{"compound": "C8H2F4O4", "space_group": "C2/m", "system": "at 4.5 GPa", "method": "DFT-LDA", "remark": "doubtful", "hole effective mass m_h* harmonically averaged over directions [m₀]": 4.052}
{"compound": "KAg2PSe4", "space_group": "#23", "system": "on the lattice of KAu2PSe4", "method": "rSCAN", "hole effective mass m_h* harmonically averaged over directions [m₀]": 0.467}
{"compound": "TiNiCl6", "space_group": "#162", "method": "HLE16", "remark": "doubtful", "hole effective mass m_h* harmonically averaged over directions [m₀]": 4.280}
{"compound": "ZrSnPt2S8", "space_group": "#12", "method": "DFT (PBEsol)", "remark": "doubtful", "hole effective mass m_h* harmonically averaged over directions [m₀]": 0.860}
{"compound": "C10H10F6IN2P", "space_group": "#12", "system": "-1.5% biaxial strain in the (100) plane, other dimensions held", "method": "rVV10", "remark": "doubtful", "hole effective mass m_h* harmonically averaged over directions [m₀]": 1.556}
{"compound": "Ga2Al4P3Sb3", "space_group": "#115", "system": "-3.6% biaxial strain in the (001) plane", "method": "HSE12s", "remark": "doubtful", "hole effective mass m_h* harmonically averaged over directions [m₀]": 0.223}
{"compound": "antifluorite Mg2C", "system": "-2.25% biaxial strain in the (001) plane", "method": "DFT (PBEsol)", "hole effective mass m_h* harmonically averaged over directions [m₀]": 0.683, "E_strain [meV/atom]": 12.80, "avg. in-plane stress (+ = tension) [GPa]": -7.141}
{"compound": "Rb2ZrClBr5", "space_group": "#107", "method": "vdW-DF", "remark": "doubtful", "hole effective mass m_h* harmonically averaged over directions [m₀]": 1.382}
{"compound": "HgPbZn8Se6Te4", "space_group": "C2", "method": "DFT (PBEsol)", "remark": "doubtful", "hole effective mass m_h* harmonically averaged over directions [m₀]": 1.462}
{"compound": "LiLa2TaO6", "space_group": "P21/c", "system": "at 3 GPa", "method": "DFT (PBEsol)", "remark": "doubtful", "hole effective mass m_h* harmonically averaged over directions [m₀]": 1.402}
{"compound": "Al2CS", "space_group": "#115", "method": "rVV10", "hole effective mass m_h* harmonically averaged over directions [m₀]": 0.470}
{"compound": "Au2Al2SeS3", "space_group": "C2", "method": "PBEsol+D3", "hole effective mass m_h* harmonically averaged over directions [m₀]": 0.721}
{"compound": "Al6Te2Se3S", "space_group": "P3m1", "system": "-1% biaxial strain in the (0001) plane", "method": "r2SCAN+D3(BJ)", "hole effective mass m_h* harmonically averaged over directions [m₀]": 0.327, "E_strain [meV/atom]": 1.960, "avg. in-plane stress (+ = tension) [GPa]": -1.194}
{"compound": "As2O3", "space_group": "#160", "method": "GLLB-SC", "hole effective mass m_h* harmonically averaged over directions [m₀]": 1.501}
{"compound": "Pb2CdI6", "space_group": "#162", "method": "rev-vdW-DF2", "hole effective mass m_h* harmonically averaged over directions [m₀]": 0.665}
{"compound": "C12H8N2O4", "space_group": "#2", "system": "at 4 GPa", "method": "rVV10", "remark": "doubtful", "hole effective mass m_h* harmonically averaged over directions [m₀]": 4.322}
{"compound": "N", "space_group": "#71", "method": "DFT-LDA", "remark": "doubtful: it relaxed to a cell whose proportions differ from the given one's by over 8%", "hole effective mass m_h* harmonically averaged over directions [m₀]": 4.784}
{"compound": "InBN2", "space_group": "#160", "method": "AM05", "hole effective mass m_h* harmonically averaged over directions [m₀]": 0.355}
{"compound": "C20H28F2O4", "space_group": "#14", "method": "rVV10", "remark": "doubtful", "hole effective mass m_h* harmonically averaged over directions [m₀]": 7.590}
{"compound": "Si2CN4", "space_group": "#41", "system": "-1.5% biaxial strain in the (010) plane", "method": "r2SCAN meta-GGA", "remark": "doubtful", "hole effective mass m_h* harmonically averaged over directions [m₀]": 2.357}
{"compound": "In2Ga4SeS5", "space_group": "#8", "system": "+5.4% shear strain between [010] and [100]", "method": "r2SCAN+D3(BJ)", "hole effective mass m_h* harmonically averaged over directions [m₀]": 0.398, "E_strain [meV/atom]": 3.667, "shear component of the stress tensor [GPa]": 0.913}
{"compound": "CrO", "space_group": "#131", "method": "TASK", "remark": "doubtful", "hole effective mass m_h* harmonically averaged over directions [m₀]": 3.075}
{"compound": "Pb5S2I6", "space_group": "C2/m", "method": "rev-vdW-DF2", "hole effective mass m_h* harmonically averaged over directions [m₀]": 0.805}
{"compound": "4H-ZnS", "space_group": "P63mc", "system": "+1.8% shear strain between [0001] and [1-100]", "method": "r2SCAN meta-GGA", "hole effective mass m_h* harmonically averaged over directions [m₀]": 0.441, "E_strain [meV/atom]": 0.616, "shear component of the stress tensor [GPa]": 0.561, "measured": "unstrained ZnS (phase not stated): hole mass = 0.58 m_e (300 K, zincblende and wurtzite not distinguished)"}